Computed values

According to r2SCAN+rVV10 with HSE06 band edges, a Sn-for-Se substitution (Sn_Se) in wurtzite CdSe (space group P6_3mc) (in the growth that favours it most, with chemical potentials relative to the elements of 0 eV for Sn and -1.45 eV for Se) (remark: an unsure finite-size correction; not checked against measurements) has a formation energy at the VBM for charge state +4 of -0.08 eV and a formation energy at the VBM for charge state +3 of 0.34 eV.

At the HSE06 level, Cu on In's site in bixbyite In2O3 (space group Ia-3) (on the In site with 6 O neighbours at a mean 2.18 Å, net spin 3 μB at charge +1 and 2 μB at charge 0) (remark: the spin is unsure; the host also self-traps holes; such energies were too low in their lab check) shows a vertical excitation energy from the VBM to the defect level, initial charge state +1 of 1.35 eV.